First-principles data

non-crystalline In–Ga–Zn oxide with [In]:[Ga]:[Zn] = 3:2:1, O atom (neighbours In at 2.07 Å (which has 6 O), In at 2.16 Å (6 O), In at 2.18 Å (6 O); 2.43 Å from the defect) at an O vacancy holding one H (charge -1; as H on metal; the missing O was bonded to 2 In and 1 Ga; nearest metals Ga at 1.7 Å, In at 1.8 Å, In at 2.2 Å, Ga at 3.1 Å and Ga at 3.4 Å) / HSE06 on r2SCAN geometries (remark: such values missed their lab check; a learned potential made the glass; it may ionize in a larger cell; metals trap two of the electrons, and in HSE06 such forms are almost never as stable as charge +1) / ¹⁷O NMR quadrupolar coupling parameter C_Q 5.12 MHz / quadrupolar asymmetry parameter ηQ 0.09
TiC (Fm-3m), Ge diffusion via vacancies, on the C sublattice, in a pair with one C vacancy / PBEsol on r2SCAN geometries (remark: not checked against measurements) / solute–vacancy binding energy (positive = attractive) 0.09 eV
Mg-doped InSb (F-43m, 2.3×10²⁰ cm⁻³, 1.56% of In sites substituted), ordered doping with neutral centers, lattice parameters constrained to undoped r2SCAN+rVV10 values, excluding spin-orbit coupling / TASK on r2SCAN geometries (remark: the same calculation in HSE06 missed its lab check) / optical band gap widening 0.305 eV / hole optical effective mass 0.360 m₀ / unscreened Drude plasma energy 0.929 eV
regular Si-O bond near the interface of nitrided SiO2 on Si(001), 0.9 Å into the amorphous SiO2 from interface 1, total charge 0, reaction: among the atoms of Si-O + HF, a step that breaks F-H and forms Si-F and O-H / RPBE (remark: one path at one site in one model; not checked against measurements) / reaction energy, ΔE 1.26 eV